First-principles data

rev-vdW-DF2 predicts that RuBi2 [Pnnm] has a bulk modulus of 91 GPa.